Simulation summary

| formula | system | method | remark | C_Q (e²qQ/h) of ¹⁷O [MHz] |
|---|---|---|---|---|
| amorphous InGaZnO4 quenched at 3 K/ps | O atom (bonded to 2 Ga and 1 Zn at 1.82 to 1.95 Å), defect-free quenched configuration #5 | r2SCAN with semicore states | such values missed their lab check; a learned potential made the glass | 5.10 |